Simulation summary

Crystal  Symmetry  Theory  Nearest-neighbour bond length d(Ta–Mo) [Å]  Distance between nearest tantalum atoms [Å]
Ta3Mo  P4/nmm, tetragonal  r2SCAN  2.77  2.83